Calculated properties

At the LDA level, HgZn3SeTe3 (Pmm2) (remark: doubtful) shows a directionally averaged hole effective mass (harmonic mean) of 0.430 m₀.